Simulation summary

Within WC+SOC, zinc-blende CdSe (F-43m) (+3% uniaxial strain along [110]) is found to have a theoretical lowest direct band-gap energy E_dir of 0.203 eV. As measured, unstrained CdSe (zincblende, F-43m) has a band gap of 1.7 eV (300 K).

NbMo3 (Fm-3m, #225) was studied in HSE, where its compression modulus equals 264 GPa.